Simulation summary

Compound	Symmetry	System	Theory	Remark	Result
LuAuF6	R-3, #148	lattice parameters set to YAuF6 values	r²SCAN	doubtful: it relaxed to a cell whose proportions differ from the given one's by over 8%	mean density of states in a window of roughly ±0.2 eV centred on EF 1.041 states/eV per atom
Ga2Al2P3As	P3m1, #156	-	r²SCAN	-	static relative permittivity 10.7
SrNbP2O8	C2/m, #12	-	WC	doubtful: a missing or small moment may come from starting with too little spin, or none	mean density of states in a window of roughly ±0.4 eV centred on EF 0.450 states/eV per atom
Fe3In	Pm-3m	-	HISS	without LO-TO splitting	highest-frequency Γ mode without LO–TO splitting 241 1/cm
LaY3Sc4Sb4	I4mm, #107	-	rSCAN	-	mean density of states in a window of roughly ±0.4 eV centred on EF 0.835 states/eV per atom
MgZn2SSe2	Cm, #8	-	PET-MAD-S 1.6 (machine-learned potential)	-	ΔEf -1.11 eV atom⁻¹
Be2Sn2P3Bi	C2, #5	-	PET-MAD-S 1.6 (machine-learned potential)	-	min. optical phonon freq. at Γ (imag. as negative) 83.99 1/cm
TaRu5	Cmmm, #65	-	r2SCAN+rVV10	-	V/N 14.1 Å³/atom
Ba2IBr3	P-4m2	-	PBEsol+D3	-	ΔEf -2.39 eV atom⁻¹
CaNiZn	Imma, #74	-	PET-OMat-S (machine-learned potential)	-	min. optical phonon freq. at Γ (imag. as negative) 61.40 1/cm
SrSbBiO6	P312, #149	-	HISS	-	calculated Eg (direct) 4.166 eV
CsH2I	Pmmn	+2.4% biaxial strain in the (001) plane	mBEEF	-	V/N 34.2 Å³/atom
W7Ge	Pm-3, #200	-	r²SCAN	-	ΔEf 0.18 eV atom⁻¹
H4PbNCl3	R3, #146	[1-100]–[0001] shear strain: +1.12%	r²SCAN	-	strain energy per atom 0.081 meV atom⁻¹; shear component of the stress tensor 0.119 GPa
InGaAl3As5	Imm2, #44	-	r²SCAN	without LO-TO splitting	highest-frequency Γ mode without LO–TO splitting 385 1/cm
Cs2CdGeCl6	Fm-3m, #225	-	r²SCAN	-	calculated electronic band gap 2.14 eV
Na2S2O5	P21/m	-	r²SCAN	-	reciprocal of the direction-averaged inverse hole effective mass 9.231 m0; largest normal-mode wavenumber at the simulation cell's Brillouin-zone center 1203 1/cm
Al3InP2As2	Pmm2	-	r²SCAN	-	V/N 22.9 Å³/atom
LuBiV2O8	I-4m2, #119	-	PBEsol	-	vL (polycrystal) 5.543 km/s; isotropic aggregate VS 2.685 km/s; Debye temperature (elastic) 377.6 K
TiRh3	Pm-3m, #221	-	HSE06	-	ΔEf -0.79 eV atom⁻¹
HgPtCl6	C2/m, #12	-1.5% [001] uniaxial strain	vdW-DF	-	strain energy per atom 0.485 meV atom⁻¹; σ (uniaxial, tension positive) -0.386 GPa
1T-HfS2	P-3m1	+3% uniaxial strain along [1-100]	r2SCAN+D3(BJ)	-	avg. transverse strain εT -0.527 %
SrCaTe2	R3m, #160	-	PBEsol	-	structural energy difference relative to the P4/mmm form 50.17 meV atom⁻¹
eta-Ti3N2	-	under 5 GPa pressure	r²SCAN	-	volumetric change -2.143 %
InAl3Sb4	Pmm2, #25	-	LDA	-	V/N 29.6 Å³/atom
A15 Cr3Pt	Pm-3n, #223	under 6 GPa pressure	r²SCAN	-	min. optical phonon freq. at Γ (imag. as negative) 85.07 1/cm
WSiGe	P3212, #153	-	HSE06	without LO-TO splitting	highest-frequency Γ mode without LO–TO splitting 370 1/cm
Sr2GaAuN	P4/mmm	-	PET-OMat-S (machine-learned potential)	-	V/N 23.4 Å³/atom
KRbH2F4	I422, #97	-	PBE0	-	calculated Eg (direct) 9.776 eV
CoSn2 (cobalt distannide)	I4/mcm, #140	-	PBEsol+DMFT	-	largest paramagnetic-state d-shell local moment at long times 0.183 μ_B; instantaneous d-shell moment (maximum over sites) 1.392 μ_B; effective mass enhancement 1.357
PbZn3Se4	P-43m, #215	-	r²SCAN	-	reciprocal of the direction-averaged inverse hole effective mass 0.678 m0
SrCd2N2	P-3m1	-	HSE06	-	calculated electronic band gap 0.47 eV